Crystal & System & Method & Remark & Result \\
\hline
surface reaction SiH$_{3}$SiH$_{2}$_ads → SiH$_{3}$_ads + SiH$_{2}$_ads over Mo(111) & - & harmonic transition-state theory on optB88-vdW//rev-vdW-DF2 & the same calculation in rev-vdW-DF2 missed its lab check on barriers & log10 of the forward rate constant in s⁻¹ (200 °C) 10.8; log10 of the forward rate constant in s⁻¹ (300 °C) 11.1; log10 of the forward rate constant in s⁻¹ (400 °C) 11.3; log10 of the backward rate constant in s⁻¹ (300 °C, per site at unit coverages) -3.6 \\
a-In-Ga-O (cation ratio In:Ga = 1:5) & Ga atom (neighbours O at 1.82, 1.84 and 1.86 Å; nearest metal Ga at 3.00 Å; 1.66 Å from the defect) with the most spin in its sphere at an O vacancy (charge +1; the missing O was bonded to 1 In and 2 Ga; nearest metals Ga at 1.7 Å, In at 1.9 Å, Ga at 2.3 Å, Ga at 3.2 Å and Ga at 3.4 Å) & DFT (r2SCAN) & a learned potential made the glass; this form is never the stable one in HSE06 & net s spin on the atom (in its PAW sphere) 0.075 electrons; net p spin on the atom (in its PAW sphere) 0.094 electrons; net d spin on the atom (in its PAW sphere) 0.015 electrons \\
amorphous In-Ga-Zn-O (In:Ga:Zn = 2:2:1) & H atom (of a hydroxyl; nearest O at 0.971 and 2.10 Å; its O has Ga at 2.01 Å (which has 5 O), In at 2.21 Å (7 O), In at 2.46 Å (6 O)) at interstitial H (charge -1; as a hydroxyl; nearest metals Ga at 2.7 Å, Zn at 2.7 Å, In at 2.9 Å, In at 2.9 Å and In at 3.1 Å) & DFT (r2SCAN) & such values missed their lab check, which had only other elements; a learned potential made the glass; metals trap two of the electrons, and in HSE06 such forms are almost never as stable as charge +1 & quadrupole coupling C_Q of ²H 0.277 MHz; field-gradient asymmetry η 0.04 \\
amorphous In-Zn oxide (In:Zn = 2:1) & O atom (bonded to 2 In and 1 Zn; 2.90 Å from the defect) at interstitial H (charge -1; as H on metal; nearest metals Zn at 1.6 Å, In at 2.1 Å, In at 3.1 Å, In at 3.6 Å and Zn at 3.6 Å) & LAK on r2SCAN geometries & such values missed their lab check; a learned potential made the glass; usually not the lowest form at this charge & quadrupole coupling C_Q of ¹⁷O 4.95 MHz \\